Computed values

wurtzite GaN [P63mc], interstitial Mo, net spin 3 μB at charge +3 and 2 μB at charge +2 / DD-r²SCAN + one-dimensional multiphonon theory with HSE06 coupling (remark: the repulsion is overstated; such values missed their lab check badly, and real capture can be far faster) / direct NMP hole capture cross section, 300 K, charge state +2: 4.7e-24 cm²
o-ZrO2 (Pca2₁, polar) with 6.25% of O sites vacant and uncompensated, no applied stress or strain, modeled with a Zr32O60 cell / r2SCAN (remark: not checked against measurements) / calculated energy band gap (counting any defect levels): 1.38 eV
α-cristobalite SiO2(101) with 4.9 single silanols per nm², band of the Si-O stretch of OH bonded to Si (mixed with the motion of the slab's own bonds; one mode per cell) at the reacting site before the step O-HfCl3* + H2O → O-HfCl2(OH)* + HCl (earlier: HfCl4 binds at O-H and loses Cl as HCl), 1.6 nm² cell / r²SCAN+rVV10 (remark: such values missed their lab check in r2SCAN+rVV10) / harmonic vibrational wavenumber ν̃: 929 1/cm / harmonic freq. (deuterated, H → D): 909 1/cm
F⁻ + ZnF⁺ ion-pair channel of gas-phase ZnF2 under electron impact / CCSD(T)//ωB97X-D3(BJ) (remark: not checked against measurements) / 0 K thermochemical limit for the reaction: 11.24 eV
the reaction Ru(cyclo[CCHCHCHCHCH])* → Ru* + cyclo[CCHCHCHCHCH]* on Ru(10-15) / rev-vdW-DF2 (remark: this method puts whole depositions too far uphill) / reaction energy with each species adsorbed separately: -0.08 eV
the reaction TaF4* → TaF3* + F* on Al-terminated Al3Ta(110) / harmonic transition-state theory on r²SCAN+rVV10//rev-vdW-DF2 (remark: the same calculation in rev-vdW-DF2 missed its lab check on barriers) / log10 kf(200 °C) in s⁻¹: 6.2 / log10 kf(300 °C) in s⁻¹: 7.3 / log10 kf(400 °C) in s⁻¹: 8.1 / log10 of the reverse reaction rate per site in s⁻¹ at unit coverages and 300 °C: 10.6
the gas-phase dissociative electron attachment e⁻ + Ti(NEt2)2 → Ti(NEt2)⁻ + NEt2 / PBE0-D3(BJ)//ωB97X-D3(BJ) (remark: not checked against measurements) / 0 K thermochemical limit for the reaction: 2.90 eV
bare Mo(110), reaction C4H10O3P* → C4H10O2P* + O* at a full inhibitor layer of butylphosphonic acid (bound by BuPO3H2 → PC4H10O3* + ½ H2; 5.9 per nm²), 1.54 nm² cell / transition-state theory on rev-vdW-DF2//r²SCAN+rVV10 (remark: r2SCAN+rVV10 missed its lab check on layers' densities and losses; a structure isn't fully relaxed; other bonds change too; the products may lie far above their lowest places) / decadic logarithm of the reverse reaction rate constant, k in s⁻¹, at 250 °C: 0.1